Computed values

1. TaN in P-62m, H trapped at a vacancy of Ta, the lowest of the inequivalent Ta sites, H next to 3 Ta and 6 N: DFT (r2SCAN) (remark: not checked against measurements) binding energy of interstitial H to the vacancy (positive if they attract, without zero-point energy) 1.30 eV, binding energy of interstitial H to the vacancy (positive if they attract, with zero-point energy) 1.30 eV
2. TiSi in Pnma, H trapped at a vacancy of Si, H next to 3 Ti: r2SCAN+rVV10 on rescaled r2SCAN geometries (remark: not checked against measurements) binding energy of interstitial H to the vacancy (positive if they attract, without zero-point energy) 1.17 eV, binding energy of interstitial H to the vacancy (positive if they attract, with zero-point energy from r2SCAN) 1.17 eV
3. hexagonal Ti₂AlC in P6₃/mmc, bound H–vacancy pair, with the vacancy on the C site,, H adjacent to 6 Ti: r2SCAN+rVV10 on rescaled r2SCAN geometries (remark: not checked against measurements) binding energy of interstitial H to the vacancy (positive if they attract, without zero-point energy) 0.43 eV, binding energy of interstitial H to the vacancy (positive if they attract, with zero-point energy from r2SCAN) 0.51 eV